r²SCAN with HSE06 band edges predicts that a F atom occupying a S lattice site in tetragonal ordered Ge0.5Si0.5S2 in I-4, #82 (growth conditions most conducive to defect formation) has a ΔHf (EF = E_VBM + Eg/2) of 1.26 eV.

r2SCAN predicts that the (10-14) face of rhombohedral Sr2RhRuO6 in R-3, #148 (terminated by a half layer of O, with a half layer of O and Sr2RhRuO2 beneath) has an electron work function of 5.1 eV.

r2SCAN gives BaMg(CO3)2 in R-3m an energy above the convex hull of 2 meV per atom, a cohesive energy (E_coh) of 5.93 eV/atom and a density of 3.86 g cm⁻³. Measurements on BaMg(CO3)2 (norsethite, R32) find a density of 3.837 g/cm³.

r2SCAN predicts that the (001) face of D022 NbPd3 (terminated by a half layer of Pd, with NbPd beneath) has an outward relaxation of surface Pd atoms relative to the slab center of -0.23 Å.

r2SCAN gives a dilute B solute on Si's site in ScMnSi2 in Pbam an enthalpy of solution at saturation of 1.54 eV and a ΔV of -9.9 Å³ per solute atom.

r²SCAN with HSE06 band edges gives a Mg atom occupying an Al lattice site in hexagonal InAlO3 in P6_3/mmc, #194 (growth conditions most conducive to defect formation) (remark: further charges may be stable) a ΔHf (EF = E_VBM + Eg/2) of 0.72 eV.

r²SCAN with HSE06 band edges gives Ga vacancy in ZnGaON in Pca21 (remark: further charges may be stable) an unpaired electron number in the q = +3 state of 0.00, an unpaired electron number in the q = +1 state of 0.00, an unpaired electron number in the q = -1 state of 2 and an unpaired electron number in the q = -2 state of 1.

r²SCAN with HSE06 band edges gives a Ca monovacancy in gamma-Ca3(PO4)2 (Wyckoff site 6c, atomic coordinates 0, 0, 0.2) (remark: further charges may be stable) a (−2/−1) CTL above the VBM of 1.65 eV and a (−2/−1) CTL below the CBM of 5.83 eV.

r²SCAN+rVV10 predicts that the (001) face of orthorhombic BaBi2S4 in Cmcm, #63 (S-terminated, with Bi beneath, from the bulk band edges) has an ionization potential of 5.8 eV.

PBE0 predicts that an O monovacancy next to a Mg atom occupying a Sc lattice site in C-type Sc2O3 has a (0/+1) CTL above the VBM of 4.29 eV and an acceptor ionization energy (−1/0) of 5.03 eV.

r2SCAN predicts that the (10-1) face of monoclinic Na2Zn(OH)4 in P2_1/c, #14 (NaO-terminated, with H beneath, from the bulk band edges) has an ionization potential of 5.6 eV.

r²SCAN+rVV10 predicts that the Pt–Se exchange defect in 1T-PtSe2 in P-3m1, #164 (charge: 0) has a formation energy of a close antisite pair of 2.73 eV.

HSE06 gives rhombohedral SnGe6Se8 in R-3, #148 a calculated bandgap in the monolayer limit of 1.24 eV.

r²SCAN+rVV10 gives the (101) face of tetragonal Sr4Bi2O in I4/mmm, #139 (Sr-terminated, with Bi beneath, from the bulk band edges) an ionization potential of 2.9 eV.

r2SCAN predicts that the (011) face of orthorhombic Ag2GeO3 in P2_12_12_1, #19 (Ag-terminated, with a half layer of Ag and O beneath) has a direction-averaged surface stress (tensile positive) of -0.1 N/m.

HSE06 predicts that Si on Y's site next to Si on Y's site in cubic Y2O3 in Ia-3 (remark: the host may rearrange around Si_Y–Si_Y(+4)) has a (+3/+4) CTL above the VBM of 0.37 eV and a (+3/+4) CTL below the CBM of 5.28 eV.

r2SCAN gives the (203) face of monoclinic HfNb8 in C2/m, #12 (HfNb8-terminated, with HfNb8 beneath) an outward relaxation of surface Hf atoms relative to the slab center of 0.04 Å.

HSE06 predicts that a Si atom occupying a Ga lattice site next to a N atom occupying an O lattice site in monoclinic Ga2O3 (remark: shallow levels aren't counted) has a lowest charge at which the defect is stable of 0 e.

r²SCAN+U predicts that the (102) face of tetragonal Ba2YFe3O8 in P4/mmm, #123 (terminated by a half layer of FeO, with Ba beneath) has a surface energy of 1.2 J/m².

HSE06 predicts that a Ga monovacancy next to a Cd atom occupying a Ga lattice site in zinc-blende GaP in F-43m, #216 (remark: Cd_Ga–v_Ga(0) can rearrange into a lower defect; the host may rearrange around Cd_Ga–v_Ga(0); Cd_Ga–v_Ga can rearrange into a lower defect; shallow levels aren't counted) has a highest stable charge state q_max of 0 e.

r2SCAN gives the (101) face of orthorhombic Na2Mg2NiH6 in Pnma, #62 (Na-terminated, with NaH2 beneath) a calculated surface band gap of 1.65 eV.

r²SCAN with HSE06 band edges predicts that an As monovacancy in tetragonal ZnGa2SiAs4 in I-42m, #121 (growth conditions most conducive to defect formation) has a ΔHf (EF = E_VBM + Eg/2) of 2.71 eV.

r²SCAN with HSE06 band edges predicts that an O monovacancy in monoclinic GeAs2O4 in P2_1/c, #14 (at (0.46, 0.11, 0.75) on a 4e lattice site) (remark: further charges may be stable) has a (0/+2) CTL above the VBM of 0.95 eV and a (0/+2) CTL below the CBM of 3.03 eV.

r²SCAN+rVV10 gives the (10-1) face of monoclinic Sr3Al2Bi4 in C2/c, #15 (AlBi-terminated, with Sr beneath) a direction-averaged surface stress (tensile positive) of 0.3 N/m.